Simulation summary

Crystal  Symmetry  Theory  Average QTAIM atomic volume of Y [Å3]  Average QTAIM atomic volume of Co [Å3]  Average QTAIM atomic volume of Sn [Å3]
Y2Co3Sn5  Cmc21  r²SCAN  15.7  16.5  23.3